Calculated properties

PuB2C in R-3m, No. 166, +4.5% biaxial strain in the (10-10) plane | PBEsol | average DOS within approximately ±0.4 eV of the Fermi level 1.409 states/eV per atom | spin polarization ratio near the Fermi energy 81.07 % | maximum local spin moment 4.423 Bohr magnetons | mean in-plane normal stress in the tension-positive convention 14.14 GPa
TaCo6Ti5 in Cmmm, at 20 GPa | r²SCAN | average DOS within approximately ±0.4 eV of the Fermi level 0.657 states/eV per atom | spin polarization ratio near the Fermi energy 34.31 % | maximum local spin moment 1.123 Bohr magnetons